{"formula": "amorphous SiO2 with 4.1 OH per nm²", "case": "bis(ethylbenzene)molybdenum adsorbed on a full inhibitor layer of trimethoxy(propyl)silane (bound by Si(nPr)(OMe)3 + H* → SiC5H13O2* + CH4O; 2.8 per nm²), 1.45 nm² cell", "xc": "HSE06-D3(BJ)//r²SCAN+rVV10", "remark": "not checked against measurements; one patch of a glass that a learned potential made; the slab has a lower form", "adsorption energy for molecular (undissociated) adsorption, negative if favorable [eV]": -0.73}